Computed values

According to CHGNet 0.3.0 (machine-learned potential), a 2D sheet of Cl6CrV (+3% biaxial strain in its plane) has an E_strained − E_unstrained of 5.815 meV/atom and an average in-plane stress σ2D (+ tensile, − compressive) of 0.813 N/m.
At the MACE-MPA-0 (machine-learned potential) level, a 2D sheet of MoNbS3Se (-0.75% uniaxial strain along a shortest lattice vector) shows an E_strained − E_unstrained of 0.542 meV/atom and a 2D uniaxial stress σ (positive in tension) of -0.731 N/m.
At the PET-OMAD-S (machine-learned potential) level, RuO2 (P42/mnm) (-2.4% biaxial strain in the (001) plane) shows an E_strained − E_unstrained of 16.02 meV/atom and a mean in-plane stress σ∥ (positive = tensile) of -10.82 GPa.
At the DFT-PBEsol level, tetragonal ordered Ba0.5Sr0.5HfO3 (#123) (+1.2% shear strain between [110] and [001]) shows an E_strained − E_unstrained of 0.536 meV/atom and a tangential stress of 1.040 GPa.
At the SevenNet-0 (machine-learned potential) level, rhombohedral FeGaO6Sb2 (#146) (-1.5% biaxial strain in the (0001) plane) shows an E_strained − E_unstrained of 3.463 meV/atom and a mean in-plane stress σ∥ (positive = tensile) of -2.920 GPa.
At the PET-OMat-S (machine-learned potential) level, HfSnO4 (Cmmm) (+3% biaxial strain in the (001) plane, other dimensions held) shows an E_strained − E_unstrained of 25.26 meV/atom and a mean in-plane stress σ∥ (positive = tensile) of 9.847 GPa.
At the DFT (r2SCAN) level, monoclinic ordered CaBr1.5Cl0.5 (#6) (+1.2% uniaxial strain along [001]) shows an E_strained − E_unstrained of 0.266 meV/atom and a σ_uniaxial (tensile > 0) of 0.236 GPa.
At the PET-OMat-S (machine-learned potential) level, monoclinic Au2Ni3Sn2 (#12) (+1.5% uniaxial strain along [001]) shows an E_strained − E_unstrained of 1.040 meV/atom and a σ_uniaxial (tensile > 0) of 1.232 GPa.
According to DFT-PBE, Ta3VO10 (Amm2) (+2.25% biaxial strain in the (100) plane) has an E_strained − E_unstrained of 10.28 meV/atom and a mean in-plane stress σ∥ (positive = tensile) of 4.507 GPa.
According to MACE-MPA-0 (machine-learned potential), HfMn4Al8 (I4/mmm) (+1.5% shear strain between [110] and [001]) has an E_strained − E_unstrained of 0.666 meV/atom and a tangential stress of 0.993 GPa.
At the MACE-MPA-0 (machine-learned potential) level, Ni3Zn3Sn2 (Pmm2) (-1% uniaxial strain along [001]) shows an E_strained − E_unstrained of 0.261 meV/atom and a σ_uniaxial (tensile > 0) of -0.575 GPa.
At the DFT-PBEsol level, In2AlP2Sb (Imm2) (-0.75% biaxial strain in the (100) plane) shows an E_strained − E_unstrained of 1.140 meV/atom and a mean in-plane stress σ∥ (positive = tensile) of -0.926 GPa.
According to non-SCC DFTB (tight binding), beta-quartz silica (-0.75% uniaxial strain along [1-100]) has an E_strained − E_unstrained of 0.279 meV/atom and a σ_uniaxial (tensile > 0) of -0.915 GPa.
At the PET-OMat-S (machine-learned potential) level, Cu2InGaSe4 (I-4) (+1.5% uniaxial strain along [001]) shows an E_strained − E_unstrained of 0.684 meV/atom and a σ_uniaxial (tensile > 0) of 0.611 GPa.
According to DFT-PBE, tetragonal CGa3Ni9 (#123) (+1.5% biaxial strain in the (001) plane, other dimensions held) has an E_strained − E_unstrained of 5.996 meV/atom and a mean in-plane stress σ∥ (positive = tensile) of 5.518 GPa.
At the PET-OMat-S+D3(BJ) (machine-learned potential) level, monoclinic GaK2Li3O4 (#14) (+1.6% biaxial strain in the (001) plane) shows an E_strained − E_unstrained of 2.227 meV/atom and a mean in-plane stress σ∥ (positive = tensile) of 1.768 GPa.
According to DFT (r2SCAN), orthorhombic Ge3Si2Sn (#44) (-1% uniaxial strain along [001]) has an E_strained − E_unstrained of 0.799 meV/atom and a σ_uniaxial (tensile > 0) of -1.004 GPa.
According to r2SCAN+D3(BJ), CaHBr (P4/nmm) (-1% biaxial strain in the (001) plane) has an E_strained − E_unstrained of 0.918 meV/atom and a mean in-plane stress σ∥ (positive = tensile) of -0.778 GPa.
At the DFT-PBEsol level, tetragonal HfO6Pb2Sn (#87) (+1.6% biaxial strain in the (100) plane, other dimensions held) shows an E_strained − E_unstrained of 7.900 meV/atom and a mean in-plane stress σ∥ (positive = tensile) of 5.971 GPa.
At the PET-OMAD-S (machine-learned potential) level, rhombohedral As3Mg2Sn2 (#160) (-1% biaxial strain in the (10-10) plane) shows an E_strained − E_unstrained of 1.062 meV/atom and a mean in-plane stress σ∥ (positive = tensile) of -0.699 GPa.
At the PET-OMAD-S (machine-learned potential) level, a 2D sheet of Sb2SeTe2 (+2% biaxial strain in its plane) shows an E_strained − E_unstrained of 2.882 meV/atom and an average in-plane stress σ2D (+ tensile, − compressive) of 0.522 N/m.
According to rigid-ion Morse (force field), rhombohedral ordered MgGe0.5Si0.5O3 (#146) (-3.6% biaxial strain in the (0001) plane, other dimensions held) has an E_strained − E_unstrained of 46.07 meV/atom and a mean in-plane stress σ∥ (positive = tensile) of -23.23 GPa.
According to CHGNet 0.3.0 (machine-learned potential), orthorhombic ordered PbZr0.5Hf0.5O3 (#25) (+1.6% uniaxial strain along [001], other dimensions held) has an E_strained − E_unstrained of 1.369 meV/atom and a σ_uniaxial (tensile > 0) of 1.688 GPa.
According to PET-OMat-S (machine-learned potential), monoclinic Co2Ni3Si10 (#12) (+2% biaxial strain in the (001) plane) has an E_strained − E_unstrained of 5.588 meV/atom and a mean in-plane stress σ∥ (positive = tensile) of 3.541 GPa.
At the MACE-MPA-0 (machine-learned potential) level, a sheet of ZrSn3S8 (-0.75% uniaxial strain in its plane, at right angles to a shortest lattice vector) shows an E_strained − E_unstrained of 0.461 meV/atom and a 2D uniaxial stress σ (positive in tension) of -0.496 N/m.
According to PET-MAD-S 1.6 (machine-learned potential), tetragonal cupric oxide (CuO) (#131) (+2% uniaxial strain along [110]) has an E_strained − E_unstrained of 0.152 meV/atom and a σ_uniaxial (tensile > 0) of 0.238 GPa.
According to MACE-MPA-0 (machine-learned potential), orthorhombic C4NbTa2Ti (#65) (+1.6% biaxial strain in the (001) plane) has an E_strained − E_unstrained of 11.35 meV/atom and a mean in-plane stress σ∥ (positive = tensile) of 10.10 GPa.
At the MEAM (force field) level, MnCo (Pm-3m) (+3% biaxial strain in the (111) plane, other dimensions held) shows an E_strained − E_unstrained of 24.26 meV/atom and a mean in-plane stress σ∥ (positive = tensile) of 10.56 GPa.
At the MACE-MPA-0 (machine-learned potential) level, orthorhombic O6PbSrZr2 (#25) (+0.8% biaxial strain in the (010) plane) shows an E_strained − E_unstrained of 1.368 meV/atom and a mean in-plane stress σ∥ (positive = tensile) of 1.762 GPa.
At the r2SCAN+rVV10 level, PtS2 (P-3m1) (+2% biaxial strain in the (0001) plane) (remark: doubtful: it relaxed to a cell whose proportions differ from the given one's by over 8%) shows an E_strained − E_unstrained of 9.939 meV/atom and a mean in-plane stress σ∥ (positive = tensile) of 4.287 GPa.
At the r2SCAN+rVV10 level, trigonal ordered MoS0.25SeTe0.75 (#156) (+1% biaxial strain in the (0001) plane) shows an E_strained − E_unstrained of 2.653 meV/atom and a mean in-plane stress σ∥ (positive = tensile) of 1.883 GPa.
At the Tersoff (force field) level, tetragonal ordered Ge0.9Si0.1 (#119) (+3.38% shear strain between [001] and [110]) shows an E_strained − E_unstrained of 5.355 meV/atom and a tangential stress of 2.269 GPa.